Computed values

BEEF-vdW predicts that a neutral Si vacancy (site 3 of 12) in monoclinic ordered Sn$_{0.0625}$Ge$_{0.1875}$Si$_{0.75}$ (Cm) (48-atom cell, chemical potentials of the pure elements) (remark: doubtful: it includes the strain energy of another functional's geometry) has a defect formation energy of 3.1 eV.
HSE06 predicts that monoclinic Bi$_3$Se$_2$TeY$_6$ (010) (C2/m) (12.8 Å thick layer) has a computed band gap of 0.0 eV.
HISS predicts that La2Rh3CuGa4 (P-4m2) has a density of states within about 0.4 eV of the Fermi level of 0.563 states/eV per atom.
HSE06 predicts that monoclinic CGe$_2$La$_2$Mn$_2$ (C2/m) has a density of states within about 0.2 eV of the Fermi level of 0.409 states/eV per atom.
r2SCAN gives tetragonal AuTiZr$_2$ (P4/mmm) a density of states within about 0.4 eV of the Fermi level of 0.852 states/eV per atom.
HSE06 gives monoclinic CrRu$_2$ (100) (C2/m) (4.6 Å thick layer) a density of states within about 0.2 eV of the Fermi level of 0.789 states/eV per atom.
PBEsol predicts that the (001) surface of AlSiP3 (Pnma) (12.1 Å film) has a computed band gap of 0.4 eV.
HSE06 predicts that neutral interstitial O in trigonal N$_6$TiZr$_5$ (P$\bar{3}$m1) (36-atom simulation cell) has a density of states within about 0.4 eV of the Fermi level of 0.264 states/eV per atom.
r2SCAN predicts that hexagonal TaTi$_2$ (10$\bar{1}$1) (P6/mmm) (11.3 Å thick layer) (remark: doubtful: the cells may differ in a second way, such as a distortion that only some of them made, so their differences needn't come from the stated change) has a shortest distance between two atoms of 2.661 Å.
r2SCAN gives monoclinic ordered PdTeSe$_{0.5}$S$_{0.5}$ (100) (P2$_1$) (6.1 Å thick layer) a computed band gap of 0.6 eV.
BEEF-vdW gives VZn2Ga (P4/mmm) an elastic constant C33 of 197.2 GPa, an elastic constant C44 of 80.22 GPa, a Poisson's ratio (Hill average) of 0.234, a longitudinal speed of sound in a polycrystal of 5.383 km/s, a transverse speed of sound in a polycrystal of 3.172 km/s and an elastic Debye temperature of 430.6 K.
HSE06 gives trigonal Hg$_2$Te$_3$Zn (11$\bar{2}$0) (P3m1) (4.5 Å thick layer) a computed smallest direct gap of 2.262 eV.
PBEsol gives monoclinic AgCl$_6$InK (C2) an elastic Debye temperature of 153.7 K.
r2SCAN predicts that hexagonal ScZn$_6$Zr$_2$ (P6/mmm) has a density of states within about 0.2 eV of the Fermi level of 0.631 states/eV per atom.
PBEsol predicts that monoclinic CoGa$_3$Hf$_3$ (C2/m) has a bulk modulus of 142 GPa.
LDA predicts that a Mg substitutional on Zn in trigonal Co$_2$Ge$_2$ScZn (P$\bar{3}$m1) (site fraction 1/6) (remark: doubtful: it includes the strain energy of another functional's geometry) has a substitution energy of 0.1 eV.